intermetallic CrIr<sub>2</sub> in P-62m, neutral Ir antisite on the Cr site (site 2 of 2), cell size N<sub>atoms</sub> = 27; DFT-r2SCAN; average outward relaxation of the first-neighbor shell around the defect 0.043 Å; largest atomic shift in the host crystal 0.064 Å
Ga3Al4As2Sb5 in P1, neutral Sb-on-As antisite (site 2 of 2), 28-atom cell, from the pure elements; PBEsol+D3(BJ) (remark: doubtful: it includes the strain energy of another functional's geometry); formation energy 0.29 eV